a rearranged form of fluorinated α-Al2O3(1-102), with terminal F and bridging F, after replacing 2.5 O per nm² by 2 F each (1.22 nm² cell) was studied in r2SCAN+rVV10 (remark: a rebuilt layer, which a real surface needn't reach), where its mean Bader charge before the modification (surface Al bonded to 1 F of the added atoms) equals 2.60 e, its mean Bader charge after the modification (surface Al bonded to 1 F of the added atoms) equals 2.62 e, its mean length of the intact back bonds to F, O before the modification (surface Al bonded to 1 F of the added atoms) equals 1.841 Å and its mean length of the intact back bonds to F, O after the modification (surface Al bonded to 1 F of the added atoms) equals 1.880 Å.